Li8Tc6O25 in P1 / DFT (r2SCAN) / density: 3.37 g/cm³ / energy above competing phases: 37 meV/atom / cohesive energy: 4.89 eV/atom
Ca₂ReTcO₆ in P1̄ / DFT (r2SCAN) / density: 6.57 g/cm³ / cohesive energy: 5.88 eV/atom